DFT results

Crystal & Symmetry & System & Method & Result \\
\hline
Mo & No. 229 & ordered alloy with Al substituting for 1 of 16 Mo atoms, neutral Mo15Al supercell, space group Pm-3m, uniaxial tension along [100], transverse stresses relaxed & DFT-r2SCAN & lateral strain in the [010] direction at 1% elongation -0.3 %; lateral strain in the [010] direction at 2.5% elongation -0.7 %; lateral strain in the [010] direction at 5% elongation -1.3 %; lateral strain in the [010] direction at 7.5% elongation -2.0 %; lateral strain in the [010] direction at 10% elongation -2.7 %; lateral strain in the [010] direction at 12.5% elongation -3.5 % \\
TiN & No. 225 & ordered alloy with Mo substituting for 1 of 8 Ti atoms, neutral Ti7MoN8 cell of symmetry Fm-3m, in tension along [100], other stresses relaxed & DFT-r2SCAN & transverse strain perpendicular to the loading direction and to [010] at 1% tensile strain -0.2 %; transverse strain perpendicular to the loading direction and to [010] at 2.5% tensile strain -0.4 %; transverse strain perpendicular to the loading direction and to [010] at 5% tensile strain -0.8 %; transverse strain perpendicular to the loading direction and to [010] at 7.5% tensile strain -1.1 %; transverse strain perpendicular to the loading direction and to [010] at 10% tensile strain -1.5 %; transverse strain perpendicular to the loading direction and to [010] at 12.5% tensile strain -1.8 % \\